Computed values

When SrPtAuAl₅ (space group Imm2) is calculated with r²SCAN, the absorption of a small sphere in water (400 to 700 nm) is 13 μm²/μm³ and the absorption of a small sphere in water (700 to 1350 nm) is 5.7 μm²/μm³.
We ran r²SCAN on ScPd₇Te₂ (space group I4/mmm) and found that its absorption of a small sphere in water (400 to 700 nm) is 16 μm²/μm³ and its absorption of a small sphere in water (700 to 1350 nm) is 3.7 μm²/μm³.
When MoB3 (space group R-3m) is calculated with r²SCAN, the absorption of a small sphere in water (400 to 700 nm) is 7.5 μm²/μm³ and the absorption of a small sphere in water (700 to 1350 nm) is 4.5 μm²/μm³.
We ran r²SCAN on Sr₂Ir₄InGa₃ (space group P-4m2) and found that its absorption of a small sphere in water (400 to 700 nm) is 18 μm²/μm³ and its absorption of a small sphere in water (700 to 1350 nm) is 5.1 μm²/μm³.